First-principles data

Li4SeO5 (C2/c), Fe on Li's site, site 8f at 0.2 0.34 0.15, in the growth that favours it most by r²SCAN with HSE06 band edges (remark: further charges may be stable) -> midgap formation energy 2.83 eV